First-principles data

- trigonal Zr2SSeTe2 (space group P3m1), +1% uniaxial strain along [11-20]: r²SCAN+D3(BJ) lowest optical-branch frequency at the BZ center (negative for an imaginary mode) 23.60 cm-1
- tetragonal ordered Sc0.75In0.25N (space group P4/mmm), +1.5% uniaxial strain along [001]: r²SCAN cell length a 3.202 Å, lattice constant c 9.275 Å, density 5.338 g/cm³, mean nearest-neighbour (NN) spacing 2.256 Å, shortest bond length from Sc to its first coordination sphere 2.243 Å, d_max from Sc to its first coordination shell 2.357 Å
- SrPt2Hg3 (space group P6/mmm): BLYP volume 25.5 Å³/atom
- monoclinic Cs2KAc3Te6 (space group C2/m): r²SCAN mean nearest-neighbour (NN) distance of cesium for a coordination number of 6 3.823 Å, mean nearest-neighbour (NN) distance of potassium for a coordination number of 6 3.777 Å
- ilmenite-type ZnGeO3 (space group R-3), -1.2% biaxial strain in the (0001) plane: rigid-ion Morse (force field) volume 9.6 Å³/atom
- orthorhombic CaCd2ZnO4 (space group Imma): HISS+SOC computed bandgap 2.87 eV
- InGa4P5 (space group R3m): HSEsol computed lowest direct bandgap 1.960 eV, hole effective mass (harmonic mean over directions) 0.283 m0
- cubic CaLaAuCu (space group F-43m): r²SCAN (remark: without LO-TO splitting) highest phonon wavenumber at q = 0 (without LO–TO splitting) 174 cm-1
- tetragonal CaCuAl (space group I4/mmm): SCAN (remark: doubtful: it includes the strain energy of another functional's geometry) ΔEf -0.30 eV atom⁻¹
- monoclinic FePtNi10 (space group C2/m), -2.4% uniaxial strain along [010]: MGGAC average DOS within approximately ±0.4 eV of the Fermi level 0.712 states/eV per atom, spin polarisation near the Fermi level -61.68 %, largest atomic spin magnetic moment 3.261 μB
- tetragonal ordered TiTa2.5Nb0.5 (space group I4/mmm): GGA-PBEsol cell length a 6.528 Å, lattice constant c 6.491 Å, density 13.13 g/cm³, mean nearest-neighbour (NN) spacing 2.821 Å
- monoclinic carbon dioxide (CO2) (space group Cc): LDA computed lowest direct bandgap 7.244 eV
- trigonal Ti6P (space group P-31m): HSE06 volume 17.5 Å³/atom
- Sc4HfTiIn6 (space group I4/mmm): TPSS net magnetization 0.14 μB per atom
- hexagonal KGaSn (space group P63/mmc): WC volume 32.9 Å³/atom
- cubic TiPdGe (space group F-43m): WC hole effective mass (harmonic mean over directions) 0.836 m0